DFT results

Calculations on C on O's site next to Y on Hf's site in HfO2 [Pca21] (charge 0, spin 1/2, on the O site with 4 Hf at a mean 2.18 Å, about C1 symmetry, nucleus: Hf with 6 O at 2.03 to 2.23 Å and 1 C at 2.21 Å, 2.21 Å from the atom with the most spin) with HSE (remark: the electron may be partly the host's own; the isotropic part lacks core polarization) yield an isotropic component of the ¹⁷⁷Hf hyperfine tensor of -10.7 MHz and a ¹⁷⁷Hf anisotropic hyperfine parameter b (A∥ = a + 2b) of 0.58 MHz.